DFT results

Task: estimate the HSE06 hybrid DFT result for NiPt2Sc in I4/mmm, tetragonal.
Answer: DOS within ~0.2 eV of E_F 0.419 states/eV per atom, spin polarisation in the vicinity of the Fermi level -44.00 % and highest spin magnetic moment among all atomic sites 1.187 Bohr magnetons

Q: What does r2SCAN meta-GGA give for CuGeF4 in C2/c, monoclinic (at the lattice parameters of MnGeF4)?
A: The highest spin magnetic moment among all atomic sites is 0.747 Bohr magnetons.